Formula & Space group & System & Theory & Result \\
\hline
WMo (100) & Cmmm & thickness t = 6.3 Å & GGA-PBEsol & D(E) averaged from about 0.2 eV below to about 0.2 eV above E$_F$ 1.242 states/eV per atom \\
vanadium diantimonide (101) & I4/mcm & thickness t = 8.4 Å & DFT-LDA & D(E) averaged from about 0.2 eV below to about 0.2 eV above E$_F$ 0.808 states/eV per atom \\
Nb2W2Mo & C2/m & (100) surface, 19.4 Å film & DFT-LDA & D(E) averaged from about 0.2 eV below to about 0.2 eV above E$_F$ 0.586 states/eV per atom \\
C54 TiSi2 & Fddd & (100) surface, 6.0 Å film & GGA-PBEsol & D(E) averaged from about 0.2 eV below to about 0.2 eV above E$_F$ 0.720 states/eV per atom \\
nickel monogermanide & - & (001) film, with a thickness of about 12 Å & GGA-PBE & D(E) averaged from about 0.2 eV below to about 0.2 eV above E$_F$ 0.455 states/eV per atom \\
Hf$_2$V$_2$CN$_3$ (010) & C2/m & thickness t = 7.7 Å & GGA-PBEsol & D(E) averaged from about 0.2 eV below to about 0.2 eV above E$_F$ 0.651 states/eV per atom \\
TiRuO$_4$ (010) & Cmmm & thickness t = 6.6 Å & GGA-PBEsol & D(E) averaged from about 0.2 eV below to about 0.2 eV above E$_F$ 0.707 states/eV per atom; electron spin polarization in an energy window around E$_F$ -4.36 %; highest spin moment of any atom 0.369 μ_B \\
PtNiSi$_2$ (010) & Pmn2$_1$ & thickness t = 10.8 Å & GGA-PBE & D(E) averaged from about 0.2 eV below to about 0.2 eV above E$_F$ 0.352 states/eV per atom \\